Simulation summary

amorphous InGaZnO4 quenched at 3 K/ps, O atom (bonded to 3 Ga; 2.98 Å from the defect) at an O vacancy (charge 0; the missing O was bonded to 1 In and 2 Ga; nearest metals Ga at 1.5 Å, Ga at 1.7 Å, In at 2.4 Å, In at 3.2 Å and Ga at 3.6 Å) / r²SCAN (remark: such values missed their lab check; a learned potential made the glass) / ¹⁷O QCC (C_Q) 6.18 MHz / ηQ 0.36